First-principles data

r2SCAN+rVV10 predicts that TiAl(101)/Sb₂TeSe₂(0001) (remark: this method failed a lab check: work of separation) has a work of separation of 0.974 J/m².
r2SCAN+rVV10 gives PbS(100)/AlN(101̄0) a work of separation of 1.00 J/m², a shortest distance across of 2.36 Å and an interface dipole of -0.337 eV.
r2SCAN+rVV10 predicts that SrV₂O₆(001)/cubic ZrO₂(111), fit 2 has a work of separation of 1.13 J/m², a shortest distance across of 2.15 Å and an interface dipole of -0.168 eV.
r2SCAN+rVV10 gives Fm-3m TiN(100) on F-43m Li2AgSb(100) (remark: this method failed a lab check: work of separation) a work of separation of 0.992 J/m².
r2SCAN+rVV10 predicts that Cu(111) bonded to TiO₂(110) (brookite type) (remark: this method failed a lab check: a work of adhesion's change between two substrates) has a work of separation of 0.770 J/m², a work of adhesion (at most twice the metal's surface energy) of 0.767 J/m² and a contact angle of 126 degrees.
r2SCAN+rVV10 predicts that Nb₄AlC₃(0001)/RuGa₂(001) (remark: this method failed a lab check: work of separation) has a work of separation of 4.38 J/m².
r2SCAN+rVV10 gives P63/mmc C(0001) on P-62m SrAs(10-10) (remark: this method failed a lab check: work of separation) a work of separation of 0.524 J/m².
r2SCAN+rVV10 predicts that ZnSe(110)/OsSi(110) has a work of separation of 1.26 J/m², a shortest distance across of 2.31 Å and an interface dipole of -0.531 eV.
r2SCAN+rVV10 predicts that CaWO₄(001)/Cu₂ZnSnS₄(001), fit 2 has a work of separation of 0.698 J/m², a shortest distance across of 2.08 Å and an interface dipole of -0.536 eV.
r2SCAN+rVV10 predicts that ScNiBi(110)/PrN(100) has a work of separation of 1.25 J/m², a shortest distance across of 1.89 Å and an interface dipole of 1.29 eV.
r2SCAN+rVV10 gives AlB2-type YSi₂(112̄0)/Bi₂O₂S(021) (remark: this method failed a lab check: work of separation) a work of separation of 0.925 J/m².
r2SCAN+rVV10 predicts that cubic GeTe(100)/PbClF(001) has a work of separation of 0.456 J/m², a shortest distance across of 3.00 Å and an interface dipole of -0.281 eV.
r2SCAN+rVV10 predicts that Ag₃PS₄(110)/ScAlN₂(010) [wurtzite (10-10)] has a work of separation of 1.32 J/m², a shortest distance across of 2.16 Å and an interface dipole of 1.21 eV.
r2SCAN+rVV10 predicts that B₆As(101̄1)/CdZnTe₂(112) [zincblende (110)] has a work of separation of 1.22 J/m², a shortest distance across of 2.19 Å and an interface dipole of 1.29 eV.
r2SCAN+rVV10 predicts that RbTbS₂(101̄4)/Mg₂Si(111) has a work of separation of 0.689 J/m², a shortest distance across of 2.53 Å and an interface dipole of -0.827 eV.
r2SCAN+rVV10 predicts that HgIn(011̄2)/Nb₃Si₂(100), fit 3 has a work of separation of 2.43 J/m², a shortest distance across of 2.70 Å and a contact potential of 0.608 eV.